First-principles data

Within r2SCAN+U, orthorhombic Ca₃Cr₂O₇ (Cmc2₁, #36) is found to have an average on-site force constant of Ca of 122 N/m, an average on-site force constant of Cr of 385 N/m and an average on-site force constant of O of 192 N/m.
Within r2SCAN, triclinic Sr₂V₂O₇ (P1̄, #2) is found to have a calculated smallest direct gap of 3.23 eV.
rhombohedral B₆As (R3̄m, #166) was studied in r2SCAN, where its Fröhlich binding energy for holes equals 4 meV and its binding energy E_b of the Frohlich electron polaron equals 3 meV.
P-type carriers in orthorhombic SrLa₂O₄ (Cmcm, #63) was studied in HSE06 + spin-orbit coupling, where its absolute Seebeck coefficient S(T = 300 K) at doping level N = 1e+18 cm⁻³ equals 740 uV/K, its absolute Seebeck coefficient S(T = 300 K) at doping level N = 1e+19 cm⁻³ equals 541 uV/K, its absolute Seebeck coefficient S(T = 300 K) at doping level N = 1e+20 cm⁻³ equals 344 uV/K and its absolute Seebeck coefficient S(T = 300 K) at doping level N = 1e+21 cm⁻³ equals 150 uV/K.
Within HSE06 + spin-orbit coupling, p-type carriers in h-BN (P6₃/mmc, #194) is found to have a maximum power factor divided by relaxation time at 300 K of 35 ×10¹⁰ W/(m K² s), a maximum power factor divided by relaxation time at 600 K of 73 ×10¹⁰ W/(m K² s) and a maximum power factor divided by relaxation time at 900 K of 110 ×10¹⁰ W/(m K² s).
Within r2SCAN, WMoSe4 (Cmm2) (remark: signs depend on the cell's orientation) is found to have a d31 coefficient for second-harmonic generation of 10.5 pm/V, a d33 coefficient for second-harmonic generation of -6.88 pm/V and a d32 coefficient for second-harmonic generation of -2.44 pm/V.
Within r2SCAN+U, NiMn2Ti3(PO4)6 (R3) (at 300 K) is found to have a median mean free path of heat carriers of 36 nm, a median phonon group velocity (heat-carrying modes) of 3.8 km s⁻¹ and a median lifetime of heat-carrying phonons of 7.4 ps.
Within r2SCAN, Ta5GeB2 (I4/mcm) is found to have a pressure shift rate of the highest-frequency vibrational mode of 3.6 cm-1/GPa, a Grüneisen parameter γ_i of the highest-wavenumber mode of 1.49, a minimum mode Grüneisen parameter for frequencies at or above 50 cm-1 of 1.1 and a bulk modulus of elasticity of 248 GPa.